DFT results

## Zn$_2$Cr$_2$O$_7$ in Cm
r²SCAN+U results
average QTAIM charge of Zn: 1.43 e
average QTAIM charge of Cr: 2.14 e
average QTAIM charge of O: -1.02 e